Simulation summary

With r2SCAN+rVV10, we obtain for the cubic CaS (100)/rhombohedral La₂GeI₂ (0001) interface a work of separation of 0.260 J/m², a shortest distance across of 3.46 Å and an interface dipole of 0.280 eV. With r2SCAN+rVV10, we obtain for the cubic CuI (110)/orthorhombic Zn₂SnO₄ (010) [spinel (110)] interface a work of separation of 0.845 J/m², a shortest distance across of 2.00 Å and an interface dipole of 0.328 eV. With r2SCAN, we obtain for Mg₄S₂Se₅TeZn₄ in I-42m, #121 a strain at the best simple match to GaAs(001) that keeps its symmetry of 2.3 %. With HSE06 with r2SCAN's spin-orbit shift, we obtain for PtTeSe/PtS₂ bilayer a calculated lower sheet's gap of 2.62 eV and a calculated upper sheet's gap of 1.13 eV. With r2SCAN+rVV10, we obtain for the rhombohedral Sb₂Te₃ (0001)/trigonal Ge₂Sb₂Te₅ (0001) interface a work of separation of 0.339 J/m², a shortest distance across of 3.89 Å and an interface dipole of 0.0154 eV. Calculations on the orthorhombic Mo₂C (010)/cubic C (110) interface, coincidence cell 2 with r2SCAN+rVV10 with HSE06 band edges (remark: this method failed a lab check: a barrier's change between two metals on one substrate) yield an electron barrier of 4.44 eV and a hole barrier of 0.869 eV. With r2SCAN+rVV10 with HSE06 band edges, we obtain for WTeS/PdSe₂ bilayer an electron barrier from the lower sheet into the upper of -0.656 eV. With r2SCAN+rVV10 with HSE06 band edges, we obtain for P41212 SiO2(001) on R3m InSe(0001) a valence offset (film less substrate) of -3.22 eV and a conduction offset (film less substrate) of 3.22 eV. Calculations on B₈Hf₂Ti₃Zn in R-3m, #166 with r2SCAN yield a bulk modulus of 205 GPa. Calculations on cubic KF (100)/orthorhombic Bi₂GeO₅ (110), coincidence cell 2 with r2SCAN+rVV10 with HSE06 band edges yield a valence offset (film less substrate) of -2.56 eV and a conduction offset (film less substrate) of 2.31 eV. With HSE06, we obtain for AcGa₅HfLa₄O₁₈Sr in P3, #143 a calculated band gap with spin-orbit coupling of 5.65 eV. With HSE06 + spin-orbit coupling, we obtain for the InGaAs (In content 37.5%)/In₀.₁₈₇₅Ga₀.₈₁₂₅As₀.₂₅P₀.₇₅ heterojunction, strained to In₀.₁₂₅Al₀.₈₇₅As (001) an electron barrier from the first layer into the second of 0.554 eV, a hole barrier from the first layer into the second of 0.287 eV, a calculated first layer's gap of 0.788 eV and a calculated second layer's gap of 1.63 eV. Calculations on Ta₀.₅Tb₀.₅O₁.₇₁N₀.₁₉ in contact with 4H-SiC with r2SCAN with hybrid band edges (remark: a learned potential made the glass; 4f levels left out) yield a hole barrier of 1.87 eV. Calculations on Nb2PS in Pmm2 with r2SCAN yield a mass that the first step takes up as Al of 2.2 %. With r2SCAN+rVV10 with HSE06 band edges, we obtain for cubic MgO (100)/orthorhombic ZnSb (001) a valence offset (film less substrate) of -2.17 eV and a conduction offset (film less substrate) of 3.86 eV. Calculations on the trigonal MgBr₂ (0001)/hexagonal ZnS (0001)A [4H polytype] interface with r2SCAN+rVV10 yield a work of separation of 0.129 J/m², a shortest distance across of 3.56 Å and an interface dipole of -0.0557 eV. With r2SCAN+rVV10 with HSE06 band edges, we obtain for cubic BaO (100)/tetragonal ZnCN₂ (110) a valence offset (film less substrate) of 2.32 eV and a conduction offset (film less substrate) of 0.625 eV. Calculations on a (001)-oriented surface of tungsten trioxide (WO₃) in P4/nmm, #129 with DD-RSH-CAM, as a correction to r2SCAN (remark: the crystal distorts in a learned potential) yield an ionisation energy by DD-RSH-CAM of 9.27 eV and an electron affinity by DD-RSH-CAM of 6.77 eV. Experimentally, WO3 (P21/c) has an electron affinity of 6.4 eV. With r2SCAN with hybrid band edges, we obtain for Si₀.₇Y₀.₃O₁.₈₅ in contact with GaN (remark: a learned potential made the glass; this method failed a lab check: barrier for electrons) an electron barrier of 3.25 eV. Calculations on C₄₉-TiSi₂/CdTe (110) with r2SCAN with HSE06 band edges (remark: this method failed a lab check: a barrier's change between two contacts on one III–V crystal; this method failed a lab check: a barrier's change between two nitrides or other such compounds on Si or Ge) yield an electron barrier of 0.133 eV and a hole barrier of 1.11 eV. With r2SCAN with HSE06 band edges, we obtain for Ir/InGaAs₂ (001) (remark: this method failed a lab check: a barrier's change between two contacts on one III–V crystal; this method failed a lab check: a barrier's change between two nitrides or other such compounds on Si or Ge) an electron barrier of -0.227 eV and a hole barrier of 0.746 eV. With r2SCAN+rVV10 with HSE06 band edges, we obtain for trigonal SiO₂ (01-11)/monoclinic MgWO₄ (010) a valence offset (film less substrate) of -0.726 eV and a conduction offset (film less substrate) of 2.32 eV. With r2SCAN+rVV10 with HSE06 band edges, we obtain for cubic ZnSe (110)/cubic RbBr (110) a valence offset (film less substrate) of 1.83 eV and a conduction offset (film less substrate) of -1.19 eV. With r2SCAN+rVV10 with HSE06 band edges, we obtain for the cubic Th (100)/cubic SrO (100) interface, coincidence cell 2 (remark: this method failed a lab check: a barrier's change between two metals on one substrate) an electron barrier of 0.418 eV and a hole barrier of 4.36 eV.